First-principles data

- monoclinic OsRuAl4 (C2/m, #12), (110) facet, 5.9 Å thin film: DFT-HSE06 calculated band gap 0.0 eV
- monoclinic ordered WS1.5Se0.5 (Cm, #8): PBE+D3(BJ) calculated band gap 0.9 eV